Calculated properties

I in place of one W atom 4.6 Å below the W(100) surface
functional: BEEF-vdW on rescaled rev-vdW-DF2 geometries
remark: the same calculation in rev-vdW-DF2 missed its lab check on pure metals
ΔE for host + HI(g) → host with I replacing one W + ½ H2(g) + W(s): 5.54 eV

substitutional N at a lattice site 3.9 Å below the stepped Ru(10-15) surface, N shifts off the site during geometry optimization
functional: BEEF-vdW on rescaled rev-vdW-DF2 geometries
remark: the same calculation in rev-vdW-DF2 missed its lab check on pure metals
substitutional impurity formation energy (μ_N set by gaseous NH3 minus 3/2 H2, μ_Ru by bulk solid Ru): 3.76 eV

substitutional Ag impurity at a lattice site 2.1 Å beneath the (111) surface of Cu
functional: r2SCAN+rVV10 on rescaled rev-vdW-DF2 geometries
remark: the same calculation in rev-vdW-DF2 missed its lab check on pure metals
substitution energy of Ag for Cu relative to bulk Ag and bulk Cu: 0.55 eV
impurity segregation energy, E(this site) − E(same site type 4.1 Å deep): 0.01 eV

Si-terminated C54-TiSi2(111) surface with one Si atom at 0.6 Å depth replaced by N, lattice constants ordered a < b < c, nitrogen displaced from the site upon relaxation
functional: r2SCAN+rVV10 on rescaled rev-vdW-DF2 geometries
remark: the same calculation in rev-vdW-DF2 missed its lab check on pure metals; the clean surface is partly reconstructed; metastable, as a structure with a displaced host atom lies lower
substitutional impurity formation energy (μ_N set by gaseous NH3 minus 3/2 H2, μ_Si by bulk solid Si): 0.74 eV

F in place of one Mo atom 5.0 Å below the Si-terminated tetragonal MoSi2(112) surface, F relaxes off the site
functional: r2SCAN+rVV10 on rescaled rev-vdW-DF2 geometries
remark: the same calculation in rev-vdW-DF2 missed its lab check on pure metals
ΔE for host + HF(g) → host with F replacing one Mo + ½ H2(g) + Mo(s): 4.51 eV

iodine incorporated at one Si lattice site 1.5 Å beneath the IrSi(011) surface (Si-terminated), indexed with b < a < c
functional: rev-vdW-DF2
remark: this method missed its lab check on pure metals; a whole plane shifted sideways, so it may depend on the slab's size; metastable, as the impurity lies over 1 eV lower away from the site
ΔE for host + HI(g) → host with I replacing one Si + ½ H2(g) + Si(s): 3.34 eV

N_Si in NiSi(111) (Ni/Si-terminated, site depth 0.3 Å), c > a > b cell setting, N does not stay on the site when relaxed
functional: RPBE on rescaled rev-vdW-DF2 geometries
remark: the same calculation in rev-vdW-DF2 missed its lab check on pure metals
substitutional impurity formation energy (μ_N set by gaseous NH3 minus 3/2 H2, μ_Si by bulk solid Si): 1.93 eV
impurity segregation energy, E(this site) − E(same site type 4.9 Å deep): -2.17 eV

substitutional Ga impurity at a lattice site 1.8 Å beneath the (100) surface of Ir
functional: r2SCAN+rVV10 on rescaled rev-vdW-DF2 geometries
remark: the same calculation in rev-vdW-DF2 missed its lab check on pure metals; the real surface reconstructs, unlike this one
substitutional impurity formation energy (μ_Ga set by gaseous GaH3 minus 3/2 H2, μ_Ir by bulk solid Ir): -2.03 eV
impurity segregation energy, E(this site) − E(same site type 3.8 Å deep): -0.09 eV

Ge in place of one Al atom 1.1 Å below the Al-terminated Al3Ti(110) surface
functional: BEEF-vdW on rescaled rev-vdW-DF2 geometries
remark: the same calculation in rev-vdW-DF2 missed its lab check on pure metals
substitution energy of Ge for Al relative to bulk Ge and bulk Al: -0.17 eV
impurity segregation energy, E(this site) − E(same site type 4.0 Å deep): -0.08 eV

substitutional Al impurity at a lattice site 4.0 Å beneath the (110) surface of Rh
functional: rev-vdW-DF2
remark: this method missed its lab check on pure metals
substitution energy of Al for Rh relative to bulk Al and bulk Rh: -1.91 eV

Rh in place of one Al atom in the top plane of the Al/Ni-terminated NiAl(110) surface
functional: r2SCAN+rVV10 on rescaled rev-vdW-DF2 geometries
remark: the same calculation in rev-vdW-DF2 missed its lab check on pure metals
substitution energy of Rh for Al relative to bulk Rh and bulk Al: 1.61 eV
impurity segregation energy, E(this site) − E(same site type 4.2 Å deep): 0.29 eV

one Zn dopant at a first-layer Pd lattice site of the Pd(111) slab
functional: rev-vdW-DF2
remark: this method missed its lab check on pure metals
substitution energy of Zn for Pd relative to bulk Zn and bulk Pd: -1.52 eV
impurity segregation energy, E(this site) − E(same site type 4.5 Å deep): -0.04 eV

substitutional Ni impurity at a lattice site 4.4 Å beneath the (110) surface of Mo
functional: BEEF-vdW on rescaled rev-vdW-DF2 geometries
remark: the same calculation in rev-vdW-DF2 missed its lab check on pure metals
substitution energy E_sub (Ni from FM bulk Ni, Mo to bulk Mo): 0.84 eV

Br in place of one Co atom 1.9 Å below the Co/Si-terminated CoSi2(110) surface
functional: BEEF-vdW on rescaled rev-vdW-DF2 geometries
remark: the same calculation in rev-vdW-DF2 missed its lab check on pure metals; metastable, as the impurity lies over 1 eV lower away from the site
E_sub (Br from HBr(g) − ½ H2(g), Co to FM bulk Co): 3.85 eV
impurity segregation energy, E(this site) − E(same site type 3.8 Å deep): -0.53 eV

substitutional P at the Al site 5.5 Å below the Al-terminated γ-TiAl(110) surface, indices in the basis of the four-atom cell's lattice vectors
functional: BEEF-vdW on rescaled rev-vdW-DF2 geometries
remark: the same calculation in rev-vdW-DF2 missed its lab check on pure metals
substitutional impurity formation energy (μ_P set by gaseous PH3 minus 3/2 H2, μ_Al by bulk solid Al): -0.52 eV

nitrogen incorporated at one Si lattice site 1.4 Å beneath the NiSi2(111) surface (Si-terminated), N shifts off the site during geometry optimization
functional: RPBE on rescaled rev-vdW-DF2 geometries
remark: the same calculation in rev-vdW-DF2 missed its lab check on pure metals; metastable, as a structure with a displaced host atom lies lower
substitutional impurity formation energy (μ_N set by gaseous NH3 minus 3/2 H2, μ_Si by bulk solid Si): 3.37 eV
impurity segregation energy, E(this site) − E(same site type 4.6 Å deep): 0.08 eV

substitutional C on one Si site 2.5 Å below the Si-terminated (112) surface of tetragonal WSi2
functional: RPBE on rescaled rev-vdW-DF2 geometries
remark: the same calculation in rev-vdW-DF2 missed its lab check on pure metals
substitutional defect formation energy (μ_C from gaseous CH4 minus 2 H2, μ_Si from bulk solid Si): 3.76 eV
impurity segregation energy, E(this site) − E(same site type 4.4 Å deep): -1.09 eV

silver incorporated at one Al lattice site 4.0 Å beneath the Al3Ta(110) surface (Al-terminated)
functional: rev-vdW-DF2
remark: this method missed its lab check on pure metals
substitution energy of Ag for Al relative to bulk Ag and bulk Al: 1.26 eV

Mo in place of one Si atom in the top plane of the Co/Si-terminated CoSi(100) surface
functional: rev-vdW-DF2
remark: this method missed its lab check on pure metals; the clean slab may be magnetic
substitution energy of Mo for Si relative to bulk Mo and bulk Si: 1.95 eV

H_Ir in IrAl(110) (Al/Ir-terminated, site depth 0.3 Å), H sits at the side of the vacancy, whose formation is included
functional: RPBE on rescaled rev-vdW-DF2 geometries
remark: the same calculation in rev-vdW-DF2 missed its lab check on pure metals
substitution energy (H taken from gaseous ½ H2, Ir returned to solid Ir): 0.96 eV
impurity segregation energy, E(this site) − E(same site type 4.4 Å deep): -0.98 eV

substitutional Sn impurity at a lattice site 2.2 Å beneath the (110) surface of Nb
functional: r2SCAN+rVV10 on rescaled rev-vdW-DF2 geometries
remark: the same calculation in rev-vdW-DF2 missed its lab check on pure metals
energy to substitute tin for niobium, with solid α-tin and solid niobium as reservoirs: -0.45 eV
impurity segregation energy, E(this site) − E(same site type 4.6 Å deep): 0.49 eV

As in place of one Pt atom 1.0 Å below the Si-terminated PtSi(011) surface, axes b < a < c, As relaxes off the site
functional: r2SCAN+rVV10 on rescaled rev-vdW-DF2 geometries
remark: the same calculation in rev-vdW-DF2 missed its lab check on pure metals
substitutional impurity formation energy (μ_As set by gaseous AsH3 minus 3/2 H2, μ_Pt by bulk solid Pt): 0.83 eV
impurity segregation energy, E(this site) − E(same site type 4.0 Å deep): -2.05 eV

Al/Sc-terminated Al3Sc(111) with one Al atom 4.9 Å below the surface replaced by Hf
functional: BEEF-vdW on rescaled rev-vdW-DF2 geometries
remark: the same calculation in rev-vdW-DF2 missed its lab check on pure metals
substitution energy of Hf for Al relative to bulk Hf and bulk Al: 1.20 eV

one Si dopant at a first-layer Ti lattice site of the Ti(0001) slab
functional: RPBE on rescaled rev-vdW-DF2 geometries
remark: the same calculation in rev-vdW-DF2 missed its lab check on pure metals; magnetic, but relaxed without spin
substitution energy of Si for Ti relative to bulk Si and bulk Ti: -1.97 eV
impurity segregation energy, E(this site) − E(same site type 4.5 Å deep): -0.44 eV